a free-standing (100) film of 6 cation layers cut from antipolar orthorhombic (Pbca) ZrO2, indexed on a 10.1 × 5.3 × 5.1 Å cell, with 1 H2O taken up on each face per 27 Å² cell by HSE06 on r²SCAN+rVV10 geometries (remark: not checked against measurements; the bare film is only metastable; sensitive to the arrangement of H) => ionisation potential shift relative to the clean slab (measured from the bulk valence band maximum, averaged over the two faces) -0.71 eV
Pca2_1 Hf0.5Zr0.5O2 (011) slab in vacuum (12 cation layers), P ∥ c, alternating Hf/Zr planes, 3 H2O(ads) per face and 1 H⁺ moved (P+ face → P− face) per 37 Å² by one-shot HSE06 on r²SCAN+rVV10 orbitals and geometries (remark: not checked against measurements; the bare film is only metastable; some molecules are loosely bound and turn easily; sensitive to the arrangement of H) => ionisation potential shift relative to the clean slab (measured from the bulk valence band maximum, averaged over the two faces) -0.19 eV